Compound; Symmetry; Case; Theory; Remark; E_form (EF at midgap) [eV]
Al1 Ba2 Se5 Y1; P-1, No. 2; Si_Al defect, growth conditions giving the lowest defect formation energy; r²SCAN+rVV10 with HSE06 band edges; -; 0.19
Ge1 O6 S2; P2_1/c, No. 14; Cl_O defect, 4e site at (0.3, 0.72, 0.59), most favorable growth conditions for the defect; r²SCAN with HSE06 band edges; -; 2.51
As22 Ba13 Si6 Sn8; I-42m, No. 121; C_As defect, Wyckoff site 8g, x = 0.19, y = 0, z = 0.5, growth conditions minimizing the defect's E_form; r²SCAN+rVV10 with HSE06 band edges; further charges may be stable; 2.61
Ga2 Ge1 Mg1 N4; I-42m, No. 121; V_Mg defect, growth conditions giving the lowest defect formation energy; r²SCAN with HSE06 band edges; -; 5.65
lithium ditungstate; P-1, No. 2; V_Li defect, Wyckoff position 2i (0.31, 0.24, 0.4), at the chemical potential limit that most favours the defect; r²SCAN with HSE06 band edges; -; 1.03
As1 Ga4 Sb3; P-43m, No. 215; As_Ga defect, growth conditions giving the lowest defect formation energy; r²SCAN+rVV10 with HSE06 band edges; further charges may be stable; 1.72
Ag1 Cd2 In1 S4; I-42m, No. 121; H_i defect, growth conditions giving the lowest defect formation energy; r²SCAN+rVV10 with HSE06 band edges; further charges may be stable; 1.07
Cd1 S1 Se4 Zn4; Imm2, No. 44; N_S defect, growth conditions giving the lowest defect formation energy; r²SCAN with HSE06 band edges; further charges may be stable; 2.00
B13 C2 Li1; Imma, No. 74; V_B defect, 4e site at (0, 0.25, 0.86), most favorable growth conditions for the defect; r²SCAN with HSE06 band edges; further charges may be stable; 1.52
N3 Sr2 Ta1; C2/c, No. 15; C_N defect, 4e site at (0, 0.58, 0.25), most favorable growth conditions for the defect; r²SCAN with HSE06 band edges; further charges may be stable; 0.94
Ba3(BO3)As; P63/mmc; Si on B's site, in the growth that favours it most; r²SCAN with HSE06 band edges; -; 1.60
F1 Mg1 Sb1 Sr1; P4/nmm, No. 129; Nd_Sr defect, growth conditions giving the lowest defect formation energy; r²SCAN with HSE06 band edges; further charges may be stable; 0.44
Al2 Ca4 O11 Si2; C2, No. 5; Mg_Al defect, growth conditions giving the lowest defect formation energy; r²SCAN with HSE06 band edges; further charges may be stable; -0.43
FeSi4P4; P1; As on P's site, site 1a at 0.63 0.4 0.12, in the growth that favours it most; r²SCAN with HSE06 band edges; -; 0.25
Cd3 Se4 Zn1; P-43m, No. 215; In_Cd defect, growth conditions giving the lowest defect formation energy; r²SCAN+rVV10 with HSE06 band edges; -; -0.40
Ga5As3Se3; Pmm2; Si on Ga's site, site 2g at 0 0.34 0.01, in the growth that favours it most; r²SCAN+rVV10 with HSE06 band edges; -; 0.58
C1 F1 K3 O3; R-3c, No. 167; F_O defect, growth conditions giving the lowest defect formation energy; r²SCAN with HSE06 band edges; -; 2.02
AgHg2GaS4; I-42m; Li on Hg's site, in the growth that favours it most; r²SCAN with HSE06 band edges; -; 0.34
Au3 Nb1 Te4; P-43m, No. 215; F_Te defect, growth conditions giving the lowest defect formation energy; r²SCAN+rVV10 with HSE06 band edges; -; 2.39
Ag2 Al2 Se1 Te3; C2, No. 5; V_Ag defect, growth conditions giving the lowest defect formation energy; r²SCAN+rVV10 with HSE06 band edges; -; -0.07
stannite copper zinc silicon sulfide; -; Cu_Zn defect, growth conditions giving the lowest defect formation energy; r²SCAN with HSE06 band edges; -; -0.37
ilmenite-type magnesium metasilicate; -; Li_Mg defect, growth conditions giving the lowest defect formation energy; r²SCAN with HSE06 band edges; further charges may be stable; -0.98
alpha-germanium; -; Cl_i defect, growth conditions giving the lowest defect formation energy; r²SCAN with HSE06 band edges; -; 3.14
Cd4 S1 Te3; Pmn2_1, No. 31; F_Te defect, 2a site (0, 0.16, 0.62), most favorable growth conditions for the defect; r²SCAN+rVV10 with HSE06 band edges; -; 1.19